Simulation summary

Compound	System	Theory	Remark	Hole capture cross-section σp at 300 K via direct multiphonon emission, defect charge q = 0 before capture [cm²]
c-Si	B_{Si}–Mn_{i} center, spin-polarized, total moment 5 μB at charge state +1 and 4 μB at charge state 0	DD-r²SCAN + one-dimensional multiphonon theory with HSE06 coupling	other routes probably dominate; such values missed their lab check badly, and real capture can be far faster	3.4e-23